DFT results

an N vacancy with added O near the interface of Si3N4 on Si(001), 0.3 Å into the amorphous Si3N4 from interface 1 by HISS (remark: one site in one model; the carrier is trapped on other atoms nearby; the defect moves or rebonds away from this site; includes a wider rearrangement of the stack; not checked against measurements) => energy required to remove the O atom to a free neutral atom at fixed defect charge 0 9.10 eV
SiO2 on Si0.75Ge0.25(110) strained to Si, Si dangling bond (backed by three Si, a centre of the Pb family) with added O near the interface, 0.8 Å into the Si0.75Ge0.25 from interface 2 by HISS (remark: one site in one model; the site was built around H, so may be tight; a lower structure may be missing; the passivant also bonds to other atoms; the defect moves or rebonds away from this site; not checked against measurements) => energy required to remove the O atom to a free neutral atom at fixed defect charge +1 6.21 eV, energy required to remove the O atom to a free neutral atom at fixed defect charge 0 5.82 eV, O BE w.r.t. isolated atom (Fermi level at Si0.75Ge0.25 VB maximum, positive = bound) 6.21 eV, E_b vs. free O atom (E_F = E_v + E_g/2 in Si0.75Ge0.25, > 0 if bound) 5.82 eV, binding energy with respect to free atomic oxygen for a Fermi level at the Si0.75Ge0.25 conduction-band edge (positive means favourable) 5.82 eV
O at a regular As–As bond near the interface of Al2O3 on GaAs(001) with an As-terminated surface, 1.0 Å into the GaAs from interface 1, the upper As-terminated (001) face of GaAs against Al2O3 by HSE06 hybrid DFT (remark: one site in one model; the passivant doesn't stay bonded at the defect; includes a wider rearrangement of the stack; not checked against measurements) => binding energy with respect to free atomic oxygen for a Fermi level at the GaAs conduction-band edge (positive means favourable) 6.03 eV